First-principles data

At the GGA-PBEsol level, an arsenic atom occupying a sulfur lattice site (AsS) in a sheet of SnS2 (1 in every 24 substituted) shows a work function of 6.3 eV.